DFT results

- LiCa3Ru2Ga6 [R3m]: optB88-vdW D(E) averaged from about 0.4 eV below to about 0.4 eV above EF 0.575 states/eV per atom
- ordered AlP0.25As0.25Sb0.5 [P-4m2]: PET-OMat-S (machine-learned potential) lowest optical phonon frequency at Γ (imaginary shown as negative) 59.39 cm-1
- Ta6Nb [R-3]: HSEsol cell volume per atom 17.7 Å³/atom
- ordered In0.5Al0.5Bi [Pmmn], on the lattice of InAlSb2: MACE-MPA-0 (machine-learned potential) (remark: without LO-TO splitting) top zone-centre optical mode 234 cm-1
- Ni5AuSn6 [R-3], at 12 GPa: PET-OMat-S (machine-learned potential) cell volume per atom 16.8 Å³/atom
- ordered Hf0.5Ti1.5CAs [P3m1]: DFT (PBEsol) electrical resistivity at 300 K 36.4 micro-ohm cm
- CSe2 [Cmce], at 3 GPa: DFT-LDA cell volume per atom 20.6 Å³/atom
- InGa5AlAs7 [R3m]: r2SCAN meta-GGA harmonic average of the effective mass of holes over crystal directions 0.188 m0